First-principles data

| Formula | Case | Theory | Wiberg bond order between the central Si and the leaving N | IAO charge on the central Si atom [e] | Leaving N atom charge (IAO) [e] |
|---|---|---|---|---|---|
| fourth intermediate in the aqueous cleavage of the Si-N bond of Si(NH2)3-N(CH3)SiH3 (a cluster model of SiCN) by water | 3 further explicit waters, in pure water, associative path; at this point: adduct | ωB97M-V/SMD//B3LYP-D4 | 0.43 | 1.71 | -0.79 |
| the third transition state in the aqueous cleavage of the Si-N bond of Si(OH)F2-NHSiH3 (a cluster model of silicon nitride) by H2PO4⁻ | 3 further explicit waters, etchant at 1 mol/L, associative path; at this point: Si-N breaks | ωB97M-V/SMD//B3LYP-D4 | 0.18 | 2.00 | -0.98 |